Simulation summary

Compound; Symmetry; Functional; Width of hyperbolic range [eV]; Mean interband ε2 from 800 to 2500 nm
Ag2AlMg; P4/mmm, tetragonal; r2SCAN; 0.00; 16